DFT results

Task: estimate the r2SCAN+rVV10 result for Hf2Mo2SSe5Te2 (Pm).
Answer: mean distance from Mo to its 6 nearest neighbours 2.604 Å and mean distance from Hf to its 6 nearest neighbours 2.687 Å